Simulation summary

AM05 predicts that rhombohedral Ge3Sn11 (space group R3m) has a N(E) within ~0.4 eV of EF of 0.115 states/eV per atom.

r²SCAN+SOC gives monoclinic Ag3Cu2 (space group C2/m) a N(E) within ~0.4 eV of EF of 0.266 states/eV per atom.

r²SCAN+rVV10 gives Ti3VCr2N6 (space group C2/m) a N(E) within ~0.4 eV of EF of 0.427 states/eV per atom, a DOS spin polarization near EF of 9.79 % and a maximum atom-resolved spin moment of 2.380 Bohr magnetons.

LDA predicts that orthorhombic NbPd3 (space group Fmmm) has a N(E) within ~0.4 eV of EF of 0.517 states/eV per atom.

vdW-DF3-opt1 gives trigonal Zr3Hf2NbN6 (space group P3m1) a N(E) within ~0.4 eV of EF of 0.344 states/eV per atom.

HSE12s predicts that monoclinic ScHfGe4 (space group Pm) has a N(E) within ~0.4 eV of EF of 0.249 states/eV per atom.

r²SCAN gives tetragonal BaZn3Ga (space group I4mm) a N(E) within ~0.4 eV of EF of 0.524 states/eV per atom.

HSE06 gives orthorhombic ZrMoSe4 (space group Pmmn) (with the lattice vectors of ZrMoS4) a N(E) within ~0.4 eV of EF of 0.318 states/eV per atom.

LDA gives monoclinic Pt3Ag2 (space group C2/m) a N(E) within ~0.4 eV of EF of 0.791 states/eV per atom.

HSE03 gives orthorhombic Ba2La2AsP (space group Imma) a N(E) within ~0.4 eV of EF of 0.787 states/eV per atom.

r²SCAN predicts that tetragonal ZrVSn (space group P4/nmm) has a N(E) within ~0.4 eV of EF of 0.548 states/eV per atom.

PBEsol gives tetragonal Ta2CrCo (space group I4/mmm) a N(E) within ~0.4 eV of EF of 0.748 states/eV per atom, a DOS spin polarization near EF of 22.91 % and a maximum atom-resolved spin moment of 0.941 Bohr magnetons.

LDA predicts that rhombohedral Bi2Sn3P6 (space group R3m) (with the lattice vectors of Bi2Sn3As6) has a N(E) within ~0.4 eV of EF of 0.258 states/eV per atom.

LDA+U+SOC predicts that monoclinic LaYPd2 (space group Pm) has a N(E) within ~0.4 eV of EF of 0.685 states/eV per atom.

PBEsol gives orthorhombic Pb2NiN2 (space group Fmmm) (remark: doubtful: it relaxed to a cell whose proportions differ from the given one's by over 8%) a N(E) within ~0.4 eV of EF of 0.712 states/eV per atom, a highest phonon frequency at q = 0 for the cell used in the calculation of 658.9 cm^-1 and a maximum atom-resolved spin moment of 0.156 Bohr magnetons.

r²SCAN predicts that Ti2TaNbCu8 (space group C2/m) (+1% biaxial strain in the (010) plane) has a N(E) within ~0.4 eV of EF of 0.422 states/eV per atom, an energy difference ΔE with respect to the unstrained lattice of 2.787 meV/atom and a ⟨σ∥⟩ (tension positive) of 3.458 GPa.